DFT results

compound	space group	case	functional	remark	result
InGaZnO₄ (amorphous, surface OH: 6.9 nm⁻²)	-	band of the twist of SiH2 bonded to N and O (mixed with the C-C stretch of CH3 bonded to C; one mode per cell) at the reacting site before the step O-H* + O-SiH2(NHtBu)* → (O)2SiH2* + tBuNH2 (earlier: SiH2(NHtBu)2 binds at O-H and loses NHtBu as tBuNH2), 1.2 nm² cell	r2SCAN+rVV10	such values missed their lab check in r2SCAN+rVV10; one small patch, and a learned potential made the glass	harmonic frequency ω 810 cm-1
2×1-reconstructed (100) face of silicon with one hydrogen atom chemisorbed on every dimer atom	-	band of the symmetric C-H stretch of CH3 bonded to C (4 modes per cell) at the reacting site after the step Si-H* + Ir(acac)3 → Si-Ir(acac)2* + Hacac, 1.2 nm² cell	DFT (PBEsol)	the product may have lower forms	mean harmonic wavenumber weighted by IR intensity 2948 cm-1
cubic Sc₂O₃	Ia3̄, no. 206	Al–N complex (Al_Sc–N_O), charge +4, C1 symmetry, local vibrational mode: the 2nd highest of 6 found about its light atoms, an asymmetric O-N-O stretch	RPBE at r2SCAN's lattice	its lab check passed, but had no case like this	harmonic frequency ω 1025 cm-1
Ge(100)-(2×1) surface made up of H–Ge–Ge–SH dimers with all SH groups on one side of the row	-	band of the bend of SH bonded to Ge (2 modes per cell) at the reacting site before the step S-H* + MoO2Cl2 → S-MoO2Cl* + HCl, 1.3 nm² cell	DFT (PBEsol)	-	mean harmonic wavenumber weighted by IR intensity 707 cm-1